First-principles data

Compound & Space group & System & Functional & Volume [Å³/atom] \\
\hline
NbW2 & Cmcm, orthorhombic & under biaxial strain of +2.4% in the (100) plane & PET-OMAD-S (machine-learned potential) & 16.7 \\